In the lab, CdSe (P63mc) shows a formation enthalpy of -141.9 kJ/mol (α, 298.15 K, from vapour pressure at 813-1013 K, Knudsen effusion). Calculations on wurtzite cadmium(II) selenide with r2SCAN+rVV10 yield an energy of formation of -0.7 eV/atom.